DFT results

Sc4RhAu2Ag in R-3m, (11-20) surface, 11.8 Å film / DFT (LDA) / work function 3.24 eV
CoSn<sub>8</sub>(10-10) surface in P-62m, 13.9 Å film / r²SCAN+rVV10 / work function 4.40 eV
Ru<sub>2</sub>Rh<sub>2</sub>NiAl<sub>5</sub>(110) surface in P4mm, 8.4 Å film / DFT-HSE06 / work function 4.80 eV
TaCo<sub>2</sub>Al<sub>5</sub>(100) surface in I4/mmm, 5.8 Å film / DFT-r2SCAN / magnetic moment per atom 0.19 Bohr magnetons per atom
InGa3Se4 in Pmm2, neutral In vacancy, 32-atom cell, from the pure elements / HSE06+D3(BJ) (remark: doubtful: it includes the strain energy of another functional's geometry) / E<sub>f</sub> 2.91 eV
PtCoGe(11-20) surface in P3m1, 8.1 Å film / DFT-HSE06 / D(E) averaged from about 0.2 eV below to about 0.2 eV above E<sub>F</sub> 0.276 states/eV per atom / spin polarization near the Fermi level 3.41 % / largest local spin magnetic moment μ<sub>spin</sub> 2.194 μB
TaNb2SiC4 in P3m1, N substituting for C (next to 3 Nb and 1 Si), 1 in 16 / DFT (LDA) / D(E) averaged from about 0.4 eV below to about 0.4 eV above E<sub>F</sub> 0.435 states/eV per atom
FeIr<sub>2</sub>Pd(11-20) surface in R-3m, 8.1 Å film / DFT-PBEsol / magnetic moment per atom 0.63 Bohr magnetons per atom